Calculated properties

Calculations on a neutral C interstitial (C_i) in Ni2Cu3Al3 (space group P-62m) (periodic cell with 24 atoms) with MS-PBEl yield a D(E) averaged from about 0.4 eV below to about 0.4 eV above EF of 0.350 states/eV per atom.

With DFT-PBEsol, we obtain for a Ti-for-Zr substitution (Ti_Zr) in ZrTa2Si2 (space group P4/mbm) (1 out of 6) a D(E) averaged from about 0.4 eV below to about 0.4 eV above EF of 0.347 states/eV per atom.

Calculations on a neutral Si vacancy defect (Vac_Si) in CaNbSi2O7 (space group C2) (periodic cell with 33 atoms) with hybrid DFT (HSE06) yield a D(E) averaged from about 0.4 eV below to about 0.4 eV above EF of 0.145 states/eV per atom.

With DFT-PBEsol, we obtain for a Cr-for-Au substitution (Cr_Au) in Nb3Au2 (space group I4/mmm) (1 out of 10) a D(E) averaged from about 0.4 eV below to about 0.4 eV above EF of 0.725 states/eV per atom, a spin polarization P close to the Fermi level of -1.41 %, a net spin magnetic moment per cell of 3.273 μ_B and a maximum spin magnetic moment on a single atom of 2.980 μ_B.